{"compound": "monoclinic HfO2", "space_group": "P21/c", "system": "Mn on Hf's site, net spin 4 μB at charge -1 and 5 μB at charge -2", "method": "HSE06", "total mass-weighted distortion ΔQ (-1/-2) [amu^½ Å]": 2.84, "maximum atomic displacement between charge states -1 and -2 [Å]": 0.24}
{"compound": "α-quartz SiO2", "space_group": "P3221", "system": "Ga on Si's site next to interstitial H, net spin 0 μB at charge 0 and 1 μB at charge -1", "method": "DD-r²SCAN", "remark": "it has rearranged away from the named sites; one charge is never the lowest (negative U)", "total mass-weighted distortion ΔQ (0/-1) [amu^½ Å]": 8.82, "maximum atomic displacement between charge states 0 and -1 [Å]": 0.87}